According to r²SCAN+rVV10, C4H5ClN2O4 (P21/c, no. 14) has a closest H–N contact distance of 1.03 Å, a closest C–H contact distance of 1.08 Å, a distance between nearest nitrogen atoms of 1.32 Å and a closest O–Cl contact distance of 1.45 Å.
According to r2SCAN, SrCd3Ti4O12 (Im-3, no. 204) has a closest Ti–O contact distance of 1.97 Å, a closest Cd–O contact distance of 2.26 Å and a closest Sr–O contact distance of 2.70 Å.